Calculated properties

formula & symmetry & method & result & measured \\
\hline
NaTlB2Br8 & R-3 & r2SCAN+rVV10 shifted to the HSE06 gap & refractive index at 589 nm (across c) 1.96; refractive index at 589 nm (along c) 1.95 & - \\
cesium mercury chloride (Cs3HgCl5) & Pnma, orthorhombic & r2SCAN+rVV10 shifted to the HSE06 gap & refractive index at 589 nm (along a) 1.71; refractive index at 589 nm (along b) 1.76; refractive index at 589 nm (along c) 1.73 & - \\
thallium yttrium manganese selenide (TlYMnSe3) & Cmcm, orthorhombic & r2SCAN+rVV10 shifted to the HSE06 gap & refractive index at 589 nm (along a) 2.93; refractive index at 589 nm (along b) 2.79; refractive index at 589 nm (along c) 2.94 & - \\
lithium lead phosphide (LiPbP) & R-3m, rhombohedral & r2SCAN+rVV10 shifted to the HSE06 gap & refractive index at 589 nm (across c) 4.59; refractive index at 589 nm (along c) 3.61 & - \\
InCrCl4 & C2/c & r2SCAN+U+rVV10 shifted to the HSE06 gap & refractive index at 589 nm (along b) 2.17; refractive index at 589 nm (at 25° from a) 2.18; refractive index at 589 nm (at 49° from c) 2.23 & - \\
Ra3In2O6 & I4/mmm & r2SCAN shifted to the HSE06 gap & refractive index at 589 nm (across c) 2.17; refractive index at 589 nm (along c) 2.10 & - \\
Bi2TeS5 & Cmcm, orthorhombic & r2SCAN shifted to the HSE06 gap + SOC & refractive index at 589 nm (along a) 3.63; refractive index at 589 nm (along b) 3.35; refractive index at 589 nm (along c) 3.84 & - \\
thallium manganese chloride & Pnma, orthorhombic & r2SCAN+U+rVV10 shifted to the HSE06 gap & refractive index at 589 nm (along a) 2.05; refractive index at 589 nm (along b) 2.07; refractive index at 589 nm (along c) 2.05 & TlMnCl3 (G0, cubic perovskite, Pm-3m): refractive index = 1.9527 (at 546.1 nm, 337 K) \\
C16H11MnN4O3 & P-1, triclinic & r2SCAN+rVV10 shifted to the HSE06 gap & refractive index at 589 nm (at 40° from c) 1.78; refractive index at 589 nm (at 23° from a) 1.99; refractive index at 589 nm (at 49° from b) 2.09 & - \\
sodium strontium molybdenum oxide (Na3Sr2MoO6) & C2/m, monoclinic & r2SCAN+U shifted to the HSE06 gap & refractive index at 589 nm (at 14° from c) 1.98; refractive index at 589 nm (at 49° from b) 2.00; refractive index at 589 nm (at 43° from b) 2.05 & - \\
ferrobustamite (Ca5FeSi6O18) & - & r2SCAN+U shifted to the HSE06 gap & refractive index at 589 nm (at 39° from b) 1.67; refractive index at 589 nm (at 5° from a) 1.68; refractive index at 589 nm (at 53° from c) 1.68 & - \\
gadolinium(III) chloride & Cmcm, orthorhombic & r2SCAN+rVV10 shifted to the HSE06 gap & refractive index at 589 nm (along a) 1.99; refractive index at 589 nm (along b) 1.90; refractive index at 589 nm (along c) 1.95 & - \\
C13H10FNO & P-1, triclinic & r2SCAN+rVV10 shifted to the HSE06 gap & refractive index at 589 nm (nearly perpendicular to the ac plane) 1.61; refractive index at 589 nm (at 8° from a) 1.92; refractive index at 589 nm (at 18° from c) 2.12 & - \\
cesium magnesium zinc chloride (CsMgZnCl5) & C2/c, monoclinic & r2SCAN+rVV10 shifted to the HSE06 gap & refractive index at 589 nm (at 24° from a) 1.69; refractive index at 589 nm (along b) 1.71; refractive index at 589 nm (at 45° from c) 1.72 & - \\
Cs2Sn2Ge2O7 & P-3m1, trigonal & r2SCAN shifted to the HSE06 gap & refractive index at 589 nm (across c) 1.99; refractive index at 589 nm (along c) 1.87 & - \\
C16H20CuN14 & P-1 & r2SCAN+rVV10 shifted to the HSE06 gap & refractive index at 589 nm (at 44° from b) 1.58; refractive index at 589 nm (at 42° from a) 1.70; refractive index at 589 nm (at 22° from c) 2.05 & - \\
CuP3O9 & P212121 & r2SCAN shifted to the HSE06 gap & refractive index at 589 nm (along a) 2.10; refractive index at 589 nm (along b) 2.10; refractive index at 589 nm (along c) 2.13 & - \\
RaBrCl & Pnma, orthorhombic & r2SCAN+rVV10 shifted to the HSE06 gap & refractive index at 589 nm (along a) 1.85; refractive index at 589 nm (along b) 1.86; refractive index at 589 nm (along c) 1.86 & - \\
Tl3AgTe2 & P21/c & r2SCAN+rVV10 shifted to the HSE06 gap & refractive index at 589 nm (along b) 4.35; refractive index at 589 nm (at 16° from c) 4.75; refractive index at 589 nm (at 42° from a) 5.28 & - \\
Rb2NpI2Cl4 & C2/m, monoclinic & r2SCAN+rVV10 shifted to the HSE06 gap & refractive index at 589 nm (along b) 1.80; refractive index at 589 nm (along c) 1.81; refractive index at 589 nm (perpendicular to the bc plane) 1.92 & - \\
RbBi & P21/c & r2SCAN shifted to the HSE06 gap + SOC & refractive index at 589 nm (along b) 1.94; refractive index at 589 nm (at 19° from c) 2.74; refractive index at 589 nm (at 43° from a) 2.86 & - \\
BaSr2Sn3O9 & C2 & r2SCAN shifted to the HSE06 gap & refractive index at 589 nm (at 13° from c) 1.99; refractive index at 589 nm (at 13° from a) 1.99; refractive index at 589 nm (along b) 2.00 & - \\
Eu2HI2F & P-4m2, tetragonal & r2SCAN+rVV10 shifted to the HSE06 gap & refractive index at 589 nm (across c) 2.12; refractive index at 589 nm (along c) 2.08 & - \\
BaPdRhO6 & P312 & r2SCAN shifted to the HSE06 gap & refractive index at 589 nm (across c) 0.82; refractive index at 589 nm (along c) 2.19 & - \\